Computed values

PBE+D3(BJ) gives a slab model of the (001) surface of Ag2Li (~14 Å thick ({0001} of the parent hexagonal lattice), outermost Ag replaced by Au) a D(E) averaged from about 0.2 eV below to about 0.2 eV above EF of 0.284 states/eV per atom.